First-principles data

We ran r²SCAN+rVV10 on the reaction Hf(MeCp)2Me2 → C14H19Hf* + H* (by C-H scission; Hf(MeCp)2Me2 = dimethylbis(methylcyclopentadienyl)hafnium) at a full inhibitor layer of (dimethylamino)trimethylsilane (bound by SiMe3(NMe2) → SiC5H14N* + ½ H2; 1.9 per nm²) on clean (0001) surface of ruthenium (A = 1.57 nm² per cell) (remark: the inhibitors move aside, over an unknown barrier) and found that its transition-state C–H distance (reacting atoms) is 1.54 Å, its transition-state H–Ru distance (reacting atoms) is 1.68 Å and its transition-state C–Ru distance (reacting atoms) is 2.18 Å.
We ran r²SCAN+rVV10 on the reaction Hf(NEtMe)4 → C12H31HfN4* + H* (by C-H scission; Hf(NEtMe)4 = tetrakis(ethylmethylamido)hafnium) at a full inhibitor layer of aniline (bound by aniline → C6H6N* + ½ H2; 2.7 per nm²) on clean (110) surface of tungsten (A = 1.48 nm² per cell) and found that its transition-state C–H distance (reacting atoms) is 1.79 Å, its transition-state H–W distance (reacting atoms) is 2.06 Å and its transition-state C–W distance (reacting atoms) is 3.48 Å.